Computed values

Q: What does DFT (PBEsol) give for Zn2Ta3NbN8 (R-3m)?
A: The ρ is 8.872 g/cc, the mean nearest-neighbour (NN) spacing is 2.052 angstrom, the a is 6.150 angstrom, the c lattice constant is 15.06 angstrom, the mean nearest-neighbour (NN) distance of tantalum for a coordination number of 6 is 2.088 angstrom and the mean nearest-neighbour (NN) distance of niobium for a coordination number of 6 is 2.090 angstrom.